| crystal | space group | case | functional | remark | result |
|---|---|---|---|---|---|
| gaseous CFClI⁻ | - | singlet, anion of: chlorofluoroiodomethyl radical | ωB97X-D3(BJ) | - | harmonic wavenumber (mode 1 of 6 in ascending order) 121 cm-1; harmonic wavenumber (mode 2 of 6 in ascending order) 194 cm-1; harmonic wavenumber (mode 3 of 6 in ascending order) 360 cm-1; harmonic wavenumber (mode 4 of 6 in ascending order) 442 cm-1; harmonic wavenumber (mode 5 of 6 in ascending order) 585 cm-1; harmonic wavenumber (mode 6 of 6 in ascending order) 976 cm-1 |
| dissociative attachment process e + AlBr₃(CO) → Br⁻ + AlBr₂(CO) in the gas phase | - | - | B2GP-PLYP-D3(BJ)//ωB97X-D3(BJ) | not checked against measurements | thermochemical threshold energy at 0 K 1.07 eV |
| initially bare AlN(10-10), after adsorbing 9.7 HCl per nm² | - | 0.93 nm² cell | r²SCAN+rVV10 | a rebuilt layer, which a real surface needn't reach | mean Bader charge before the modification (lifted surface Al bonded to 4 Cl of the added atoms) 2.43 e; mean Bader charge after the modification (lifted surface Al bonded to 4 Cl of the added atoms) 2.47 e |
| Zn adlayer on the W(110) surface | - | surface cell area 1.14 nm² | rev-vdW-DF2 | lies above a mixture of thinner and denser layers in rev-vdW-DF2 | work function (10.5 per nm²) 4.48 eV; mean Bader charge per adsorbate (10.5 per nm²) -0.06 e; work function (16.7 per nm²) 4.66 eV; mean Bader charge per adsorbate (16.7 per nm²) -0.04 e |
| nitrogen atom replacing oxygen in a free-standing SnO monolayer | - | - | r²SCAN+rVV10 | such values missed their lab check | transition level above valence band (+1/0) -0.05 eV; transition level below conduction band (+1/0) 3.47 eV; transition level relative to the vacuum level (+1/0) -5.90 eV; transition level above valence band (0/-1) 1.16 eV; transition level below conduction band (0/-1) 2.26 eV; transition level relative to the vacuum level (0/-1) -4.69 eV |
| silylation channel of the gas-phase AlCl₃ + SiH₂Cl₂ reaction leading to Al(SiHCl₂)Cl₂ + HCl | - | - | transition-state theory with Eckart tunneling on PBE0-D3(BJ)//ωB97X-D3(BJ) | not checked against measurements | log10 of the rate constant in cm³ molecule⁻¹ s⁻¹ (100 °C, high-pressure limit) -33.8; log10 of the rate constant in cm³ molecule⁻¹ s⁻¹ (200 °C, high-pressure limit) -29.7; log10 of the rate constant in cm³ molecule⁻¹ s⁻¹ (300 °C, high-pressure limit) -27.0; log10 of the rate constant in cm³ molecule⁻¹ s⁻¹ (400 °C, high-pressure limit) -25.0 |
| oxygen interstitial defect in a-In-Zn-O, In/Zn = 2/1 | - | at a site where it rests at charge 0 as a peroxide ion, with O bonded to In at 2.26 Å, In at 2.31 Å, In at 2.34 Å, and O bonded to In at 2.22 Å, In at 2.33 Å, Zn at 2.47 Å | HSE06 hybrid DFT | a learned potential made the glass; not checked against measurements, and a related check on crystals missed; a single hole may be bound too weakly; one site in one model | transition level below conduction band (0/-1) 0.21 eV; transition level below conduction band (-1/-2) 1.04 eV; transition level above valence band (0/-1) 1.76 eV; transition level above valence band (-1/-2) 0.93 eV |
| TiSi₂ | Fddd, no. 70 | substitutional Fe on the Ti site at a stacking fault on the (001) plane, R = 1/4[110], b < a < c setting | PBEsol on r²SCAN geometries | not checked against measurements; this method finds another magnetic state | segregation energy (on the site nearest the fault plane, negative if bound) -0.087 eV; segregation energy (on the lowest site near the fault, negative if bound) -0.120 eV |
| initially pristine wurtzite-phase ZnO (10-10) after 1 O → 2 F exchange at 4.5 O per nm² | - | reaction O(surface) + 2 HF(g) → 2 F(surface) + H2O(g), 1.34 nm² surface cell | rev-vdW-DF2//r²SCAN+rVV10 | not checked against measurements | mean reaction energy (from zero up to this coverage) -1.34 eV; mean reaction energy (from 3.0 per nm² up to this coverage) -1.10 eV |
| the reaction Ir(CH2CHCH2)3* → Ir(CH2CHCH2)2(CH2CHCH)* + H* on Ir(111) | - | - | r²SCAN+rVV10//rev-vdW-DF2 | the same calculation in rev-vdW-DF2 missed its lab check; the barrier may be too low, as DFT didn't follow the whole path; no saddle, as the path falls straight to the products | energy of the proposed path's top above the adsorbed reactant 0.20 eV; energy of the proposed path's top relative to the gas-phase reactant -1.51 eV |
| In-Ga-Zn oxide (amorphous, 3:1:2 metal atomic ratio) | - | O atom (bonded to 2 In and 2 Zn at 1.95 to 2.44 Å), pristine structure from quench run 3 | HSE06 on r²SCAN geometries | such values missed their lab check; a learned potential made the glass | quadrupole coupling C_Q of ¹⁷O 2.97 MHz |
| fluorinated β-Ga2O3(010), with 11.6 F per nm² | - | ligand transfer F* + GaCl3 → Cl* + GaFCl2, which hands Cl to a top Ga atom (originally bonded to 3 F and 2 O), 1.37 nm² cell | rev-vdW-DF2//r²SCAN+rVV10 | r2SCAN+rVV10 missed its lab check on barriers; a higher saddle may lie on the way; a lower path may exist; the ligand ends on another atom; the surface is metastable, as it has a lower form | overall barrier (largest rise from any state to a later one, desorption included) 1.58 eV |